Computed values

* K3Re2OBr10 [I422]: r2SCAN+rVV10 gap slope with pressure -21.4 meV/GPa, theoretical gap slope with log volume 0.43 eV, theoretical least direct gap slope with log volume 0.18 eV, log moment slope with log volume 0.33, hydrostatic bulk modulus 19.9 GPa
* Mn$_2$NbO$_{24}$P$_6$V$_3$ [P1]: r2SCAN+U gap slope with pressure -18.4 meV/GPa, theoretical gap slope with log volume 2.49 eV, theoretical least direct gap slope with log volume 2.53 eV, log moment slope with log volume 0.10, hydrostatic bulk modulus 135 GPa